DFT results

At the DFT (PBEsol) level, a neutral lanthanum vacancy defect (VLa) in AgLaSb<sub>2</sub> (P4/nmm) (32-atom simulation cell, with respect to the elemental phases) shows a formation energy E<sub>f</sub> of 4.85 eV.
At the PET-OMat-S (machine-learned potential) level, a neutral K-on-Sb antisite in K2SbNbO6 (Pmm2) (40-atom cell, from the pure elements) shows a formation energy E<sub>f</sub> of 6.79 eV.
At the optB88-vdW level, a neutral Ba vacancy in BaPd2As2 (P2/m) (30-atom cell, from the pure elements) (remark: doubtful: it includes the strain energy of another functional's geometry) shows a formation energy E<sub>f</sub> of 3.90 eV.
According to MACE-MPA-0 (machine-learned potential), a neutral bismuth vacancy defect (VBi) in Laves phase Bi<sub>2</sub>K (24-site supercell, μ_Bi at the Bi-rich limit) has a formation energy E<sub>f</sub> of 0.33 eV.
According to r2SCAN+D3(BJ)-ATM, neutral hydrogen at an interstitial site (H<sub>i</sub>) in Al<sub>2</sub>O<sub>8</sub>SnZn<sub>3</sub> (Cm) (28-atom simulation cell, with respect to the elemental phases) (remark: doubtful: it includes the strain energy of another functional's geometry) has a formation energy E<sub>f</sub> of 1.78 eV.
According to PET-OMAD-S (machine-learned potential), the neutral boron self-interstitial (B<sub>i</sub>) in BNaPt<sub>3</sub> (P6/mmm) (30-atom simulation cell, with respect to the elemental phases) has a formation energy E<sub>f</sub> of -0.32 eV.
At the r2SCAN meta-GGA level, a neutral Ge interstitial in Ge3Si3N8 (P31c) (28-atom cell, from the pure elements) shows a formation energy E<sub>f</sub> of 4.88 eV.
At the DFT (PBE) level, a neutral aluminum vacancy defect (VAl) in AlAsGaSb (R3m) ((0001) biaxial strain ε = +0.8% (indexed on the ordered crystal's axes), 28 atoms per cell, elemental reference states) (remark: doubtful) shows a formation energy E<sub>f</sub> of 2.92 eV.